{"compound": "Ti on Mo's site beside an adatom of H in free-standing monolayer 2H-MoTe2", "method": "hybrid DFT (HSE06)", "remark": "the same atoms are lower as another defect; not checked against measurements", "binding energy (neutral defects, energy released on pairing) [eV]": 1.08}
{"compound": "RuSi", "space_group": "Pm-3m", "system": "Ru-Si divacancy", "method": "DFT (PBEsol)", "remark": "not checked against measurements", "binding energy (Si vacancy and Ru vacancy, energy released on pairing) [eV]": -0.23}